{"compound": "bare ruthenium(0001)", "system": "reaction SiC2H5Cl2* → SiCH3Cl* + CH2* + Cl* at a full inhibitor layer of dichlorodimethylsilane (bound by SiMe2Cl2 → SiC2H5Cl2* + ½ H2; 2.5 per nm²), 1.57 nm² supercell", "method": "transition-state theory on r2SCAN+rVV10", "remark": "this method missed its lab check on layers' densities and losses; for a layer that isn't crowded; no saddle was found; some of the layer's molecules broke further as it was packed; with estimated vibrations", "log10 of the forward rate per site in s⁻¹, ignoring the reverse reaction (250 °C)": 13.0}
{"compound": "OH-terminated amorphous HfO2 (6.7 OH nm⁻²)", "system": "reaction SiCl4 → SiCl3* + Cl*, 1.19 nm² supercell, gas pressure 10 Pa", "method": "transition-state theory on r2SCAN+rVV10", "remark": "this method missed its lab check on sticking probabilities; a higher saddle may lie on the way; one patch of a glass that a learned potential made; with estimated vibrations", "log10 of the prefactor of the reaction from the adsorbed state in s⁻¹ (250 °C)": 14.3}
{"compound": "bare W(110)", "system": "reaction MoF6 → MoF5* + F* at a full inhibitor layer of butanethiol (bound by BuSH → C4H9S* + ½ H2; 6.1 per nm²), less one molecule per cell,, 1.48 nm² cell", "method": "r2SCAN+rVV10", "remark": "an unconfirmed saddle; the inhibitors move aside, over an unknown barrier; the reference layer relaxed to a lower form", "reacting Mo-F distance at the transition state [Å]": 2.88, "reacting F-W distance at the transition state [Å]": 2.52}
{"compound": "F-terminated amorphous Al2O3 (7.2 F nm⁻²)", "system": "reaction HfCl4 → HfCl3* + Cl* at a full inhibitor layer of (dimethylamino)trimethylsilane (bound by SiMe3(NMe2) → SiMe3(NMe2)*; 0.9 per nm²), 1.11 nm² supercell, gas pressure 10 Pa", "method": "transition-state theory on HSE06-D3(BJ)//r2SCAN+rVV10", "remark": "not checked against measurements; from a constrained structure, not a true saddle; one patch of a glass that a learned potential made; the product can fall back, so it assumes a further step that takes 1 s; the slab has a lower form; with estimated vibrations", "log10 of the net rate per site in s⁻¹, ignoring competing reactions (150 °C)": -1.2, "log10 of the net rate per site in s⁻¹, ignoring competing reactions (250 °C)": -1.2, "log10 of the net rate per site in s⁻¹, ignoring competing reactions (350 °C)": -2.9}
{"compound": "bare copper(111)", "system": "reaction AlH3(NMe3) → AlH2(NMe3)* + H* (AlH3(NMe3) = trihydrido(trimethylamine)aluminium) at a full inhibitor layer of butanethiol (bound by BuSH → C4H9S* + ½ H2; 6.1 per nm²), 1.48 nm² supercell, gas pressure 10 Pa", "method": "transition-state theory on r2SCAN+rVV10", "remark": "not checked against measurements; a surface atom is drawn up, over an unknown barrier; from a constrained structure, not a true saddle; with estimated vibrations", "log10 of the prefactor of the reaction from the adsorbed state in s⁻¹ (250 °C)": 12.3, "log10 of the rate constant of the reaction from the adsorbed state in s⁻¹ (250 °C)": -20.7}
{"compound": "bare TiN(100)", "system": "reaction CH3O3S* → CH3O2S* + O* at a full inhibitor layer of methanesulfonic acid (bound by MeSO3H → CH3SO3* + ½ H2; 5.6 per nm²), 1.78 nm² cell", "method": "transition-state theory on rev-vdW-DF2//r2SCAN+rVV10", "remark": "r2SCAN+rVV10 missed its lab check on layers' densities and losses; the products may lie far above their lowest places; with estimated vibrations", "log10 of the reverse rate constant in s⁻¹ (250 °C)": 10.5}
{"compound": "hydroxylated (0001) surface of hexagonal La2O3 with 10.0 OH groups per nm²", "system": "reaction HfCl4 → HfCl3* + Cl* at a full inhibitor layer of aniline (bound by aniline + OH* → C6H6N* + H2O; 3.3 per nm²), less one molecule per cell,, 1.20 nm² supercell, gas pressure 10 Pa", "method": "transition-state theory on HSE06-D3(BJ)//r2SCAN+rVV10", "remark": "not checked against measurements; from a constrained structure, not a true saddle; other bonds change too; the inhibitors move aside, over an unknown barrier; the slab has a lower form; the surface has many forms, and lower ones may exist; with estimated vibrations", "log10 of the net rate per site in s⁻¹, ignoring competing reactions (150 °C)": 4.2, "log10 of the net rate per site in s⁻¹, ignoring competing reactions (250 °C)": 4.1, "log10 of the net rate per site in s⁻¹, ignoring competing reactions (350 °C)": 4.1}
{"compound": "Si0.5Ge0.5(100), with OH on each dimer's Si and H on its Ge, on alternate sides of the row", "system": "reaction O-H* + RuO4 → O-RuO3(OH)*, 1.22 nm² cell", "method": "r2SCAN+rVV10", "remark": "one random arrangement of the alloy", "H-O distance at the transition state (a bond that the reaction forms) [Å]": 1.15, "Ru-O distance at the transition state (a bond that the reaction forms) [Å]": 2.69, "O-H distance at the transition state (a bond that the reaction breaks) [Å]": 1.27, "lower bound on the transition state's imaginary frequency [cm-1]": 896}
{"compound": "methylated amorphous SiO2 as a model for SiOCH, with 2.8 Si–CH3 nm⁻² and 1.4 OH nm⁻²", "system": "reaction C4H7O2* + H2 → nPrCOOH + H* at a full inhibitor layer of butanoic acid (bound by nPrCOOH + OH* → C4H7O2* + H2O; 0.7 per nm²), 1.45 nm² supercell, gas pressure 10 Pa", "method": "transition-state theory on r2SCAN+rVV10", "remark": "this method missed its lab check on layers' densities and losses; one patch of a glass that a learned potential made; the slab may have a lower form", "log10 of the rate constant of desorption of the gaseous product in s⁻¹ (250 °C)": 11.9, "log10 of the reaction probability per collision (250 °C)": -17.2}
{"compound": "distorted cubic TaN(100), bare", "system": "reaction HfCl4 → HfCl3* + Cl* at a full inhibitor layer of butylphosphonic acid (bound by BuPO3H2 → PC4H10O3* + ½ H2; 5.2 per nm²), 1.54 nm² supercell, gas pressure 10 Pa", "method": "transition-state theory on r2SCAN+rVV10", "remark": "not checked against measurements; a structure isn't fully relaxed; from a constrained structure, not a true saddle; its electronic state is in doubt; the ideal slab's distortion is peculiar to this cell; with estimated vibrations", "log10 of the prefactor of the reaction from the adsorbed state in s⁻¹ (250 °C)": 11.6, "log10 of the rate constant of the reaction from the adsorbed state in s⁻¹ (250 °C)": -51.9}
{"compound": "bare molybdenum(110)", "system": "triisobutylaluminium adsorbed on a full inhibitor layer of (dimethylamino)trimethylsilane (bound by SiMe3(NMe2) → SiC5H14N* + ½ H2; 2.0 per nm²), less one molecule per cell,, 1.54 nm² supercell", "method": "rev-vdW-DF2//r2SCAN+rVV10", "remark": "not checked against measurements", "molecular adsorption energy (negative if bound) [eV]": -1.90}
{"compound": "bare platinum(111)", "system": "reaction Ru(acac)2(CO)2 → C12H13O6Ru* + H* (by C-H scission; Ru(acac)2(CO)2 = bis(acetylacetonato)dicarbonylruthenium), 1.67 nm² supercell, gas pressure 10 Pa", "method": "transition-state theory on optB88-vdW//r2SCAN+rVV10", "remark": "r2SCAN+rVV10 missed its lab check on sticking probabilities; its electronic state is in doubt", "log10 of the reaction probability per collision (250 °C)": 0.0}